When IrSnSe4 (C2/m) is calculated with rVV10, the DOS within ~0.4 eV of EF is 0.633 states/eV per atom.
When HfWO4 (P4/nmm) is calculated with DFT-LDA, the DOS within ~0.4 eV of EF is 0.700 states/eV per atom.